Simulation summary

Task: estimate the r2SCAN+U result for KSrFeIrO6 (I-4, No. 82).
Answer: net magnetic moment μ 0.0 μB per atom

Q: What does PBE give for LaMgRh (P-62m, No. 189)?
A: The net magnetic moment μ is 0.0 μB per atom.

Q: What does HSE06 give for LuYF6 (P-6, No. 174)?
A: The computed smallest direct band-gap energy Eg,dir is 10.60 eV and the mass density is 5.95 g/cm³.

Task: estimate the r²SCAN result for KSbS2 (C2/c).
Answer: volume 30 Å3/atom

Task: estimate the r²SCAN result for RbCaPt4 (Cmmm, No. 65).
Answer: mass density 11.51 g/cm³ and density of states at the Fermi energy 0.41 per eV per atom

Q: What does r²SCAN give for NpFeSi2 (P21/m, No. 11)?
A: The volume is 17 Å3/atom.

Q: What does r²SCAN give for CrCoPt2 (P4/mmm)?
A: The B0 is 198 GPa.

Task: estimate the HSE06 result for LiBH4 (P63, No. 173).
Answer: computed VBM–CBM gap 7.6 eV